Calculated properties

BaLa$_2$Zn$_3$ [No. 123] by r2SCAN → lattice constant a 3.849 Å, lattice constant c 11.60 Å, density 5.908 g/cm³, mean distance to the nearest neighbour 3.278 Å, shortest distance between two atoms 3.211 Å
TaPd [No. 129], Pt-on-Pd substitution ($\mathrm{Pt_{Pd}}$), substituted fraction x = 1/16 by r2SCAN → lattice constant a 3.290 Å, lattice constant c 6.068 Å, mean distance from the doped site to its 14 nearest neighbours 2.952 Å, change in volume per atom 0.104 %